compound  space group  case  experiment  functional  calculated energy gap [eV]
V-Mo compound VMo2  Cmcm  (010) face, 13.0 Å thick film  -  r2SCAN+SOC  0.00
yttrium scandium nitride (Y2ScN3)  P-3m1  (11-20) face, 10.0 Å thick film  -  DFT-LDA  0.59
BCoLaN  P4/nmm  (100) face, 12.9 Å thick film  -  HSEsol+SOC  0.00
lead cadmium tin sulfide (PbCdSnS3)  P3m1  (11-20) face, 6.0 Å thick film  -  r2SCAN+rVV10  0.63
lanthanum palladium phosphide (La2Pd6P)  R-3m  (0001) face, 11.3 Å thick film  -  r2SCAN+SOC  0.00
arsenic triselenide (As2Se3)  C2/m  -  As2Se3 (amorphous): optical gap = 1.77 eV  HSE06+D3  1.13
Cd5SSe4  Cm  -  -  GLLB-SC  1.44
yttrium copper phosphide (YCuP)  -  (11-20) surface slab, ~8 Å thick, indexed on the ordered crystal's axes, outermost Cu replaced by Ag  -  GGA-PBEsol  0.00